Sc5Pd2Au (space group I4/mcm) / r²SCAN / partial DOS of Sc 3d states at EF per eV and Sc atom 1.00 / partial DOS of Pd 4d states at EF per eV and Pd atom 0.12 / partial DOS of Au 5d states at EF per eV and Au atom 0.071
Ni2HfSb (space group P63/mmc) / r²SCAN / C11 274 GPa / C12 152 GPa / C13 110 GPa / C33 214 GPa / C44 78.9 GPa
K2CaMgH6 (space group Fm-3m) / r²SCAN / volume 14.9 Å^3/atom
Pt2SnS3 (space group P-3m1) / r²SCAN / formation energy from the elements -0.43 eV per atom
La4PtAl (space group P21/m) / r²SCAN / DOS at EF with SOC 0.98 per eV per atom / cohesive energy Ec including the spin-orbit interaction 4.57 eV per atom
HfZrNiSi2 (space group C2/m) / r²SCAN / imaginary part of the interband dielectric function at 3 eV 14 / imaginary part of the interband dielectric function at 5 eV 11
PdSi4P4 (space group P1) / r²SCAN / ρλ product along the least favorable axis 683 ×10⁻¹⁶ Ω m²
AgBiSF2 (space group Cmcm) / r²SCAN / calculated band-gap energy 2.47 eV
ZrVI6 (space group P-31m) / r2SCAN+U+rVV10 / hole effective mass mh* in the (001) plane 10 m_e / effective hole mass along the crystallographic c axis 4.6 m_e
RbCoOs2O8 (space group C2/m) / r2SCAN+U / number of 2p electrons per oxygen atom in filled states 4.8 / centre of gravity of the occupied O 2p states with respect to the Fermi energy -5.22 eV
Co5Al4Si (space group P4/mmm) / r²SCAN / volume dependence of the magnetic moment, ∂ln m/∂ln V 3.40 / bulk modulus under hydrostatic loading 197 GPa
CsP4N7 (space group Pnma) / r²SCAN / electron m* (∥ c) 0.52 m_e / me* along a 0.96 m_e / electron effective mass along the b axis 3.4 m_e
Y5Rh2 (space group C2/c) / r²SCAN / magnetization 0.018 T / electron spin polarisation at εF 4 %
YCuAgSi2 (space group I-4m2) / r²SCAN / imaginary part of the interband dielectric function at 3 eV 14 / imaginary part of the interband dielectric function at 5 eV 9.9
K2BiPuO6 (space group Fm-3m) / r²SCAN / size of the spin moment per plutonium atom with spin-orbit interaction included 1.19 Bohr magnetons
bismuth scandate (space group P21/c) / HSE06 / calculated direct gap Eg^dir 3.95 eV / calculated E_gap with SO coupling 3.63 eV / calculated Eg^dir (with SOC) 3.73 eV